First-principles data

HSE06 hybrid DFT gives interstitial O near the interface of amorphous HfO2 on amorphous Al2O3 (1.7 Å into the amorphous Al2O3 from interface 1, bonded to 2 Al + 1 Hf at charge +2, bonded to 3 Al at charge -2, Fermi level at the VBM of amorphous HfO2, against O2 molecules) (remark: one site in one model; its depth differs with its charge; not checked against measurements) a formation energy (charge -1) of 3.40 eV. ωB97M-V/SMD//B3LYP-D4 predicts that the aqueous cleavage of the Si-C bond of SiF3-CH2SiH3 (a cluster model of SiC or SiCO) by OH⁻ with N(CH3)4⁺ (3 further explicit waters, etchant at 1 mol/L, its parts already together, associative path) (remark: this method missed its lab check; no saddle was found, so a constrained structure stands in for it) has a Gibbs energy of the first transition state relative to the separated reactants (Si-O forms and H transfer, 25 °C) of 31.8 kJ/mol. r²SCAN on HSE06 geometries gives the Ti-P pair (Ti(Si)–P(Si)) in 4H-silicon carbide (4H polytype, charge 0, spin 1/2, on the quasi-cubic site of Si and the quasi-cubic site of Si, about C1 symmetry, nucleus: Si with 4 C at 1.85 to 1.91 Å, 3.17 Å from the atom with the most spin) (remark: the isotropic part lacks core polarization) an isotropic ²⁹Si hyperfine coupling a of -31.6 MHz and an axial ²⁹Si hyperfine coupling b (A∥ = a + 2b) of -1.28 MHz. HSE06 on r²SCAN geometries gives an In atom (bonded to 5 O; 3.40 Å from the defect) at an O vacancy holding two H (charge +2; as one H on metal and a hydroxyl; the missing O was bonded to 3 In and 1 Ga; nearest metals In at 2.1 Å, Ga at 2.2 Å, In at 2.2 Å, In at 2.5 Å and In at 3.4 Å) in amorphous In-Ga oxide (In:Ga = 3:1) (remark: such values missed their lab check, which had only other elements; a learned potential made the glass) a quadrupole coupling C_Q of ¹¹⁵In of 299 MHz. r²SCAN+rVV10 predicts that CO adsorbed on bare Ag(111) (coverage 0.87 per nm², intact) has a net Bader charge on the adsorbate of -0.08 e and a work function change on adsorption of -0.11 eV. rev-vdW-DF2 predicts that the reaction Rh(C2H4)2(acac)* → Rh(CH3C(O)CHC(CH2)O)(C2H4)2* + H* on Rh(111) precovered with 10.2 H per nm² (1.57 nm² cell, acac: acetylacetonate) (remark: this method missed its lab check on clean surfaces' barriers) has an activation barrier from the adsorbed reactant of 0.51 eV and an energy of the transition state less that on the clean surface, both relative to the gas of 0.41 eV. r²SCAN+rVV10 on r²SCAN geometries predicts that an added Ga atom in a-TiO2 (q = +3, midgap Fermi level, mean over the most stable site in each supercell) (remark: not checked against measurements; a learned potential made the glass) has a solution energy (against bulk Ga) of -3.88 eV and a solution energy (against a free Ga atom) of -6.91 eV. binary-encounter-Bethe (BEB) theory on G0W0 levels//ωB97X-D3(BJ) predicts that gaseous toluene (remark: this method missed its lab check) has a peak total electron-impact ionization cross section of 17.3 Å². G0W0@ωB97X-D3(BJ)//ωB97X-D3(BJ) gives gaseous InMe2(O2CH) (name: (formato)dimethylindium) (remark: not checked against measurements) a binding energy of occupied level 14 (counted from the highest, with levels of like energy grouped) of 30.3 eV and a binding energy of occupied level 15 (counted from the highest, with levels of like energy grouped) of 33.2 eV. ωB97M-V/SMD//B3LYP-D4 gives the aqueous cleavage of the Ti-O bond of Ti(OH)3-OTi(OH)3 (a cluster model of TiO2) by F⁻ (no further explicit waters, etchant at 1 mol/L, a path on which the metal first binds the new group) (remark: this method missed its lab check; includes the metal's uptake of water; the metal may hold too few waters; with so few waters the separated reactants lie too high, so the etchant seems too reactive; forms with a further bridge, which can be much lower, were left out) an electronic energy of the reactant complex relative to the separated reactants of -91.4 kJ/mol, an electronic energy of the first transition state relative to the separated reactants (Ti-F forms) of -83.7 kJ/mol, an electronic energy of the intermediate relative to the separated reactants (with the bond whole and a new group other than water on the metal) of -124.6 kJ/mol, an electronic energy of the second transition state relative to the separated reactants (Ti-O breaks) of -86.9 kJ/mol and an electronic energy of the product complex relative to the separated reactants of -103.9 kJ/mol. r2SCAN meta-GGA predicts that a Br dopant on an O site (Br(O)) in PbZrO3 (lead zirconate) (Pbam) (4f position, CN = 2 (Zr), average bond length 2.05 Å) has a Bader charge of the Br atom (defect charge +1) of -0.67 e and a Bader charge of the Br atom (defect charge -1) of -0.67 e. r2SCAN meta-GGA predicts that Al in solid solution in Mo3Si (trimolybdenum silicide) (Pm-3n) (rich limits from the elemental reference phases or the onset of spontaneous vacancy formation, neglecting secondary compound phases) (remark: not checked against measurements; this route is in doubt) has an equilibrium activation energy of diffusion as an interstitial, from its most stable site (Mo-rich) of 8.58 eV and an equilibrium activation energy of diffusion as an interstitial, from its most stable site (Si-rich) of 7.25 eV. r2SCAN meta-GGA gives an O atom (bonded to 1 Ga and 3 Zn; 3.12 Å from the defect) at an O vacancy with one H 4.0 Å away (charge -1; as H on metal; the missing O was bonded to 1 Ga and 2 Zn; the metals nearest to the vacant site are Zn at 1.4 Å, Zn at 1.7 Å, Ga at 2.1 Å, Ga at 3.1 Å and Zn at 3.2 Å) in amorphous Ga-Zn oxide (Ga:Zn = 1:2) (remark: not checked against measurements; a learned potential made the glass; metals trap two of the electrons, and in HSE06 such forms are almost never as stable as charge +1; without the cell's charged background, about 0.2 eV higher per unit of positive charge; with the core hole its sign may differ) an initial-state O 1s binding-energy shift (relative to its element's mean in the defect-free film) of 0.37 eV and an initial-state O 1s binding-energy shift (relative to the same atom without the defect) of -0.02 eV. rev-vdW-DF2 gives TiCl4 on the Al-terminated (110) surface of γ-TiAl bearing 8.8 H atoms per nm² (supercell area of 1.37 nm²) (remark: this method missed its lab check on clean surfaces) an adsorption energy (negative if bound) of -2.41 eV and a change in adsorption energy from the clean surface (positive if weaker) of 0.03 eV. harmonic transition-state theory on RPBE//rev-vdW-DF2 gives Al(CH3)F(ads) → Al(CH3)(ads) + F(ads) on Al-terminated Ni2Al3(10-11) a log10 of the forward rate constant in s⁻¹ (200 °C) of 9.9, a log10 of the forward rate constant in s⁻¹ (300 °C) of 10.4, a log10 of the forward rate constant in s⁻¹ (400 °C) of 10.9 and a log10 of the backward rate constant in s⁻¹ (300 °C, per site at unit coverages) of 7.1. ωB97M-V/SMD//B3LYP-D4 with no outer waters gives [Mn(C3H4N2)2(H2O)5]2+ in water (pentagonal bipyramidal, sextet, ligand bound by 2 ring N, protonated at ring N ×2; ligand, in any protonation state: pyrazole) a Wiberg bond order from Mn to the ligand's ring N of 0.21, a lowest Wiberg bond order from Mn to water of 0.10 and a highest Wiberg bond order from Mn to water of 0.12. r²SCAN ΔSCF on r²SCAN+rVV10 geometries predicts that a Cl atom (bonded to 2 F, and to O of the surface) of intact adsorbed ClF3 on hydroxylated wurtzite ZnO(0001) (5.6 bridging OH/nm²) (θ = 0.92 nm⁻²) (remark: its lab check passed, but had no case like this; the slab has an unscreened polarization field; partly dissociated, with a bond stretched by over 18%; the slab's own field lowers the top's lines by roughly 0.2 eV against the substrate's; at best metastable, as a reacted form is lower; a bond of the surface opens; less sure, as electrons probably drifted into a level that the hole pulls down) has a core-level Cl 2p3/2 binding energy (from the vacuum level of the adsorbate-free surface, calibrated to one measured line) of 206.56 eV. ωB97M-V//ωB97X-D3(BJ) gives the gas-phase reaction Ir(Me-amd)(CO)2 + CH3OH → IrH(Me-amd)(CH3O)(CO)2 (Me-amd: N,N'-dimethylacetamidinate) (remark: this method missed its lab check on activation energies) an activation enthalpy at 298 K (from separated reactants, singlet path) of 150.2 kJ/mol. RPBE//r²SCAN+rVV10 predicts that the reaction Co(C5H5)(CO)* → Co(C5H5)* + CO* (further dissociation; following CoCp(CO)2 → Co(C5H5)(CO)* + CO*; the grafted Co is bonded to four Co of the surface) on pristine Co(0001) surface (0.84 nm² supercell) (remark: not checked against measurements) has a reaction energy of -0.02 eV and a reaction energy (to the product, at the best site found) of -0.19 eV. DFT (PBEsol) predicts that B in an interstitial position (B(i)) in GaN (gallium nitride) (in the q = +1 charge state) has a distance from B to N (the nearest N) of 1.29 Å, a stretching force constant between B and N (the nearest N) of 63.0 eV/Å², a distance from B to Ga (the nearest Ga) of 1.93 Å, a stretching force constant between B and Ga (the nearest Ga) of 15.3 eV/Å², a distance from B to Ga (the 2nd to 4th nearest Ga) of 2.45 Å and a stretching force constant between B and Ga (the 2nd to 4th nearest Ga) of 2.6 eV/Å². RPBE ΔSCF on r²SCAN+rVV10 geometries gives a surface W atom (bonded to O and 10 W, and to O and Mo of the adsorbate; 1.2 Å below the adsorbate-free surface's top heavy atom) beside reacted MoO2Cl2 (split into ClMoO2 (on W) and Cl (on W)) on (110) surface of tungsten with a 2×1 superstructure of oxygen in threefold hollows at half-monolayer coverage (θ = 0.88 nm⁻²) (remark: its lab check passed, but had no case like this; other products may be lower) a core-level W 4f7/2 binding energy (from the Fermi level, calibrated to one measured line) of 31.48 eV and a core-level W 4f7/2 binding-energy shift (relative to the substrate's own line) of 0.09 eV. rev-vdW-DF2 predicts that the band of the Si-O stretch of O bonded to Hf and Si (mixed with the Hf-O stretch of O bonded to Hf and Si; one mode per cell) at the reacting site before the step O-Hf(C5H5)(NMe2)2* → O-HfH(C5H5)(NMe2)* + MeN=CH2 (earlier: HfCp(NMe2)3 binds at O-H and loses NMe2 as HNMe2) on low-cristobalite SiO2(101) (single-silanol coverage: 4.9 nm⁻²) (1.6 nm² surface cell) (remark: not checked against measurements) has an infrared intensity (per cell, field normal to the surface) of 310 km/mol. r²SCAN+rVV10 gives the etch step (*Si)2SiF2 + Br2(g) → (*Si)SiBrF2 + *SiBr (Br2 breaking the Si-Si back bond; once the site has reacted with 1 F2) on Si(100)-(2×1):F with one F per dimer atom (cell area 1.18 nm²) (remark: so low a frequency is only rough) a lower bound on the transition state's imaginary frequency of 57 cm-1. r2SCAN meta-GGA gives a Zn atom (neighbours O at 1.90, 1.97 and 2.05 Å; H at 1.65 Å; nearest metal Zn at 2.99 Å; 1.65 Å from the defect) at interstitial H (charge -1; as H on metal; nearest metals Zn at 1.6 Å, Zn at 1.8 Å, Ga at 2.8 Å, Zn at 2.9 Å and Zn at 2.9 Å) in amorphous oxide of Ga and Zn in the atomic ratio 1:1 (remark: such values missed their lab check; a learned potential made the glass; usually not the lowest form at this charge) a quadrupole coupling C_Q of ⁶⁷Zn of 14.9 MHz and a field-gradient asymmetry η of 0.59.